Computed values

Ba2LaNaO12Ti4 (#123)
functional: vdW-DF-C09
remark: doubtful: it includes the strain energy of another functional's geometry
formation energy from the elements: -3.53 eV per atom

BiCl9Rb3Sb (#156)
functional: PET-MAD-S 1.6 (machine-learned potential)
formation energy from the elements: -1.64 eV per atom

AsO6Pb2Ta (#25)
functional: rev-vdW-DF2
formation energy from the elements: -1.85 eV per atom

In2N7Sc5 (#12), C2/m-ordered, unlike-pair fraction 38%
functional: PET-OMat-S (machine-learned potential)
formation energy from the elements: -1.31 eV per atom

Pb6Se7Sn (#139)
functional: PET-OMat-S (machine-learned potential)
formation energy from the elements: -0.55 eV per atom

MnFeNi (Cm)
functional: DFT-PBE
formation energy from the elements: 0.04 eV per atom

MoN2Nb (#164)
functional: DFT-PBEsol
remark: doubtful: it includes the strain energy of another functional's geometry
formation energy from the elements: -0.93 eV per atom

Ag2NbO6Ta (#148)
functional: DFT-PBE
remark: doubtful: it includes the strain energy of another functional's geometry
formation energy from the elements: -1.89 eV per atom

BiCu3P (#25)
functional: PET-MAD-S 1.6 (machine-learned potential)
remark: doubtful: it relaxed to a cell whose proportions differ from the given one's by over 8%
formation energy from the elements: 0.14 eV per atom

B2Re (#59)
functional: PET-OMat-S (machine-learned potential)
formation energy from the elements: -0.35 eV per atom

CdGeNa2O4 (#25)
functional: SCAN
remark: doubtful: it includes the strain energy of another functional's geometry
formation energy from the elements: -1.56 eV per atom

Mo3S3Te5W (#6)
functional: DFT-PBEsol
remark: doubtful: it includes the strain energy of another functional's geometry
formation energy from the elements: -0.47 eV per atom